{"formula": "Ir2GaB2", "sg": "I4/mmm", "xc": "hybrid DFT (HSE06)", "remark": "doubtful: it includes the strain energy of another functional's geometry", "energy of formation [eV per atom]": -0.38}
{"formula": "BiCoCa₂O₆", "sg": "C2/m, #12", "xc": "DFT (PBEsol)", "volume [Å³ per atom]": 11.9}